DFT results

| Crystal | System | Functional | Result |
|---|---|---|---|
| gaseous BrF⁻ | doublet, anion of: bromine monofluoride | ωB97X-D3(BJ) | Br–F separation 2.286 Å |
| gaseous BrF2 | name: bromine difluoride | ωB97X-D3(BJ) | distance from central Br to ligand F 1.825 Å; θ_F-Br-F 155 degrees |
| gaseous BrF2⁺ | singlet, cation of: bromine difluoride | ωB97X-D3(BJ) | distance from central Br to ligand F 1.676 Å; θ_F-Br-F 99 degrees |